Calculated properties

We ran r2SCAN with independent particles and HSE06's gap on Bi₂MgO₉PbTi₂ in #158 (gap: HSE06, wavelength: 450, thickness: 500) and found that its spread of the onset of absorption between polarisations is 0.01 eV, its absorption coefficient at 450 nm is 0.00 per μm, its limiting solar efficiency of a film 500 nm thick is 0.0 %, its electronic permittivity by independent particles is 5.65 and its Abbe number is 19.6.
We ran r2SCAN meta-GGA on AlB₁₂Mg₂Nb₃ in #191 and found that its energy of formation is -0.48 eV per atom.
When Tl4Al3Si3O12F in P-43n is calculated with r2SCAN meta-GGA, the energy of formation is -2.62 eV per atom.
When the (0001) facet of MgSb₂Te₄ in #166 is calculated with r2SCAN+rVV10, the ionization potential is 4.99 eV.
When GaK₄NaO₁₄V₄ in #81 is calculated with r2SCAN+U, the bulk modulus is 35 GPa.
When Cs₂O (dicesium oxide) in #224 is calculated with r2SCAN+rVV10, the net moment is 0.00 μB per atom.
When B₄C₃₁Si₂₈ in #215 is calculated with r2SCAN meta-GGA, the net moment is 0.00 μB per atom.
We ran r2SCAN with the gap of G0W0@r2SCAN, with independent particles on Ba₄Ge₂LiN₅O in #2 (gap: G0W0, wavelength: 193, period: 100, width: 30, height: 150) and found that its film's refractive index n at 193 nm is 2.28 and its film's extinction coefficient k at 193 nm is 1.13.
We ran r2SCAN meta-GGA on Fe3Co4Si in Im-3m and found that its volume is 11.2 Å³ per atom.
When the (113) facet of B₆TaV₃ in #38 is calculated with r2SCAN meta-GGA, the surface energy is 2.66 J/m².
When C₃LiN₁₅Na₈ in #160 is calculated with r2SCAN meta-GGA, the net moment is 0.00 μB per atom.
When BaHgSnSr in #216 is calculated with perturbation theory (r2SCAN), the electronic permittivity, as AMSET was given it is 41.6.
When the (101̄4) facet of LuNaO₂ in #166 is calculated with r2SCAN meta-GGA, the ionization potential is 4.50 eV.
When C₆HfN₃Sc₆Ta₂ in #164 is calculated with r2SCAN meta-GGA, the net moment is 0.00 μB per atom.
We ran Boltzmann transport in two models of scattering (r2SCAN's bands fitted to HSE06's, with spin-orbit coupling) on BiLaPd₂SbSc in #115 (temperature: 300, bands: hse06, doping: 20) and found that its two-signed Seebeck coefficient at 300 K is -4 μV/K.
We ran HSE06 hybrid DFT on CuLi₂S₄V in #28 and found that its calculated band gap is 2.30 eV.
When Ag₂BeO₄Si in #7 is calculated with r2SCAN meta-GGA, the volume is 11.2 Å³ per atom.
When AlCuTe₄Zn₂ in #82 is calculated with r2SCAN meta-GGA, the calculated band gap is 1.52 eV.
When HfO₄Ra₂ in #139 is calculated with HSE06 hybrid DFT, the volume is 17.6 Å³ per atom.
We ran r2SCAN+rVV10 on PtSeSn in #198 (gap: HSE06, wavelength: 589, thickness: 500) and found that its calculated Kane energy of the transition across the least direct gap is 0.39 eV.
We ran r2SCAN meta-GGA on the (100) surface of Y2ScAlN in P4/mmm and found that its surface energy is 1.20 J/m².
When AsO₆Sb₃ in #2 is calculated with Meep, on r2SCAN+rVV10 with the gap of HSE06, the wire-grid extinction ratio at 193 nm is 41.0 dB and the wire-grid transmittance at 193 nm is 27 %.
We ran r2SCAN+rVV10 on Pb₄SrTe₅ in #139 and found that its shear modulus is 25 GPa and its Young's modulus is 62 GPa.
When RbBa3Ca12Nb16O48 in Fm-3 (wavelength: 633, thickness: 10) is calculated with r2SCAN, from the optical spectrum, the plasma energy of the free electrons is 4.05 eV.